We ran LAK on r²SCAN geometries on N-doped CdTe (F-43m, 4.5×10²⁰ cm⁻³, 3.12% of Te sites substituted) (periodic array of neutral dopants, at the undoped r2SCAN+rVV10 lattice, no spin-orbit coupling) (remark: not checked against measurements) and found that its distance of E<sub>F</sub> below the VB edge (undoped host, equal number of holes, jellium countercharge) is 0.125 eV.

When P-4m2 Si<sub>3</sub>Ge doped with 1.5×10²¹ cm⁻³ Tl (4.17% of the Si sites) (ordered alloy, periodic array of neutral dopants, site beside 2 Si and 2 Ge, at the undoped r2SCAN lattice, site symmetry mm2, no spin-orbit coupling) is calculated with HSE06 on r²SCAN geometries (remark: not checked against measurements; another form is close in energy, and other methods may prefer it; the band is ill-defined at some k-points; the Fermi level is uncertain), the depth of the Fermi level below the VBM is 0.389 eV and the Fermi level position below the conduction band minimum is 1.019 eV.

We ran TASK on r²SCAN geometries on Be-doped BAs (F-43m, 5.7×10²⁰ cm⁻³, 1.56% of B sites substituted) (periodic array of neutral dopants, at the undoped r2SCAN lattice, no spin-orbit coupling) (remark: not checked against measurements) and found that its E<sub>VBM</sub> − E<sub>F</sub> (pristine host, rigid bands, equal hole concentration) is 0.285 eV and its density of states at the Fermi energy for a rigid-band model of the pristine host with equal hole density is 3.1e+21 per eV per cm³.

We ran TASK on r²SCAN geometries on Cd-doped AlAs (F-43m, 6.8×10²⁰ cm⁻³, 3.12% of Al sites substituted) (periodic array of neutral dopants, at the undoped r2SCAN lattice, no spin-orbit coupling) (remark: not checked against measurements) and found that its distance of E<sub>F</sub> below the VB edge (undoped host, equal number of holes, jellium countercharge) is 0.145 eV.

When Zn-doped AlAs (F-43m, 6.8×10²⁰ cm⁻³, 3.12% of Al sites substituted) (periodic array of neutral dopants, at the undoped r2SCAN lattice, no spin-orbit coupling) is calculated with r2SCAN (remark: not checked against measurements), the depth of the Fermi level below the VBM is 0.132 eV and the Fermi level position below the conduction band minimum is 1.893 eV.

When SiGe (space group F-43m) doped with Be to 1.5×10²¹ cm⁻³ (6.25% substitution of Ge) (ordered alloy, periodic array of neutral dopants, at the undoped r2SCAN lattice, no spin-orbit coupling) is calculated with r2SCAN (remark: not checked against measurements; the Fermi level is uncertain), the depth of the Fermi level below the VBM is 0.695 eV and the Fermi level position below the conduction band minimum is 1.347 eV.

We ran TASK on r²SCAN geometries on P-4m2 InAlP<sub>2</sub> doped with 1.4×10²¹ cm⁻³ Cd (12.5% of the In sites) (ordered alloy, periodic array of neutral dopants, at the undoped r2SCAN lattice, no spin-orbit coupling) (remark: not checked against measurements) and found that its distance of E<sub>F</sub> below the VB edge (undoped host, equal number of holes, jellium countercharge) is 0.303 eV.

When Ga-doped Si<sub>3</sub>Ge (P-4m2, 0.694% of Si sites substituted, 2.5×10²⁰ cm⁻³) (ordered alloy, periodic array of neutral dopants, site beside 2 Si and 2 Ge, at the undoped r2SCAN lattice, site symmetry mm2, no spin-orbit coupling) is calculated with TASK on r²SCAN geometries (remark: not checked against measurements; another form is close in energy, and other methods may prefer it), the distance of E<sub>F</sub> below the VB edge (undoped host, equal number of holes, jellium countercharge) is 0.164 eV.

When Mg-doped AlAs (F-43m, 3.4×10²⁰ cm⁻³, 1.56% of Al sites substituted) (periodic array of neutral dopants, at the undoped r2SCAN lattice, no spin-orbit coupling) is calculated with r2SCAN (remark: not checked against measurements), the distance of E<sub>F</sub> below the VB edge (undoped host, equal number of holes, jellium countercharge) is 0.090 eV.

When 2H-MoSe<sub>2</sub> (P63/mmc) substitutionally doped with titanium to 6.7×10²⁰ cm⁻³ (4.17% of the molybdenum sites) (bulk layered crystal, periodic array of neutral dopants, at the undoped r2SCAN+rVV10 lattice, no spin-orbit coupling) is calculated with r²SCAN on r²SCAN+rVV10 geometries (remark: not checked against measurements; the sampled k-points may miss some valleys), the distance of E<sub>F</sub> below the VB edge (undoped host, equal number of holes, jellium countercharge) is 0.399 eV.

We ran LAK on r²SCAN geometries on Be-doped GaSb (F-43m, 5.5×10²⁰ cm⁻³, 3.12% of Ga sites substituted) (periodic array of neutral dopants, at the undoped r2SCAN+rVV10 lattice, no spin-orbit coupling) (remark: not checked against measurements) and found that its E<sub>VBM</sub> − E<sub>F</sub> (pristine host, rigid bands, equal hole concentration) is 0.255 eV and its density of states at the Fermi energy for a rigid-band model of the pristine host with equal hole density is 3.4e+21 per eV per cm³.

We ran HSE06 on r²SCAN geometries on GaAlAs2 (P-4m2) with Be on 12.5% of the Al sites (1.4×10²¹ cm⁻³) (ordered alloy, periodic array of neutral dopants, at the undoped r2SCAN lattice, no spin-orbit coupling) (remark: not checked against measurements) and found that its E<sub>VBM</sub> − E<sub>F</sub> (pristine host, rigid bands, equal hole concentration) is 0.292 eV and its density of states at the Fermi energy for a rigid-band model of the pristine host with equal hole density is 7.4e+21 per eV per cm³.